Calculated properties

compound	symmetry	system	method	remark	highest-frequency Γ mode without LO–TO splitting [cm^-1]
Nb₃W₂Mo	P2/m	+2.25% uniaxial strain along [001], other dimensions held	PET-OMat-S (machine-learned potential)	without LO-TO splitting	221